First-principles data

Ir(111) with a quarter monolayer of O adsorbed at fcc hollows in a (2×2) pattern, surface Ir atom (bonded to H and 9 Ir, and to Si of the adsorbate; 1.1 Å below the adsorbate-free surface's top heavy atom; one of 2 alike) beside reacted SiH3Cl (split into ClSi (on Ir and O), 2 × H (on Ir) and OH (with O from the slab, with no bond to the surface)), areal coverage of 0.98 per square nanometer
functional: RPBE ΔSCF on r²SCAN+rVV10 geometries
remark: its lab check passed, but had no case like this; other products may be lower
binding energy of the Ir 4f7/2 photoemission line (zero at the Fermi level, calibrated using one measured line): 60.69 eV
Ir 4f7/2 binding energy shift relative to the substrate peak: -0.12 eV

diamond cubic silicon (Fd-3m, #227), Sb–vacancy pair (Sb_{Si}–V_{Si}), charge -1, atom: Si with 3 Si at 2.34 to 2.39 Å and 1 Sb at 2.83 Å, 2.3 Å from the defect
functional: PBEsol ΔSCF on r²SCAN geometries
remark: such values missed their lab check; the ground state's spin is unsure; one k-point can split like atoms by about 0.3 eV; the frozen core may make Si's shifts 10 to 20% too large; less sure, as charge may have moved towards the hole
Si 2p core-level shift relative to the perfect crystal: -0.67 eV

dissociative (e,2e) ionization of gas-phase Hf(SH) to Hf⁺ and neutral SH
functional: ωB97M-V//ωB97X-D3(BJ)
remark: not checked against measurements; spin-contaminated; an atom's spin-orbit lowering may be too small; the neutral has a lower form
thermochemical onset at 0 K: 10.22 eV

amorphous InGaZnO4 of low density (4.75 g/cm³), O atom (bonded to 2 In and 1 Ga at 1.85 to 2.16 Å), defect-free, quenched sample 4
functional: r²SCAN with semicore states
remark: such values missed their lab check; a learned potential made the glass
C_Q(¹⁷O): 4.72 MHz